DFT results

* W (space group Im-3m, No. 229), free-standing (111) slab, 0.73 nm thick,, 8 ML thick: DFT (r2SCAN) (remark: magnetic here, unlike the bulk, perhaps spuriously; functionals differ widely on its moments) Fermi-level DOS per atom 0.629 states/(eV atom)
* Os (space group P6_3/mmc, No. 194), free-standing (0001) slab, 4.1 nm thick,, 19 ML thick: RPBE on rescaled r2SCAN geometries (remark: a lower magnetic state may have been missed) Fermi-level DOS per atom 0.683 states/(eV atom)
* CoSi2 (space group Fm-3m, No. 225), free-standing (100) slab, 1.24 nm thick,, 9 atomic layers thick, Si-terminated top and bottom, top side covered with 7.1 ordered F adatoms per nm²: DFT (r2SCAN) DOS at EF per conductor atom 0.399 states/(eV atom)
* AlNi (space group Pm-3m, No. 221), isolated [100] wire in vacuum, 1.29 nm in diameter,, 32-atom Al16Ni16 repeat unit: RPBE on rescaled r2SCAN geometries Fermi-level DOS per atom 0.522 states/(eV atom)
* Pt (space group Fm-3m, No. 225), free-standing (111) slab, 0.9 nm thick,, 4 ML thick: RPBE on rescaled PBEsol geometries Fermi-level DOS per atom 2.48 states/(eV atom)
* NiSi2 (space group Fm-3m, No. 225), C randomly substituted for Si, 2.9 defects per 100 lattice sites, i.e. 4% of the Si sublattice: DFT (PBEsol) Fermi-level DOS per atom 0.27 states/(eV atom)
* Cu (space group Fm-3m, No. 225), isolated [100] wire in vacuum, 1.68 nm in diameter,, 69 atoms per period: PBEsol on rescaled r2SCAN geometries Fermi-level DOS per atom 0.330 states/(eV atom)
* Ru (space group P6_3/mmc, No. 194), free-standing (0001) slab, 2.99 nm thick,, 14 layers of atoms, upper face decorated with ordered oxygen adatoms at an areal density of 7.9 nm⁻²: PBEsol on rescaled r2SCAN geometries (remark: a slightly lower magnetic state may exist) DOS at EF per conductor atom 0.905 states/(eV atom)
* amorphous Pt2Al3, melt-quenched: r2SCAN on PBEsol geometries (remark: a learned potential made the glass) g(EF) 0.28 states/(eV atom), energy above the P-3m1 crystal 0.243 eV/atom
* MoSi2 (space group I4/mmm, No. 139), randomly distributed N interstitials, N_defects/N_sites = 5.8/100: r2SCAN on PBEsol geometries Fermi-level DOS per atom 0.093 states/(eV atom)
* TaN (space group Fm-3m, No. 225), randomly distributed Ta vacancies, 12.0 defects per 100 lattice sites, i.e. 24% of the Ta sublattice: LDA on PBEsol geometries (remark: the perfect host distorts too) Fermi-level DOS per atom 0.20 states/(eV atom)
* AlRu (space group Pm-3m, No. 221), randomly distributed H interstitials, N_defects/N_sites = 11.8/100: DFT (PBEsol) Fermi-level DOS per atom 0.66 states/(eV atom)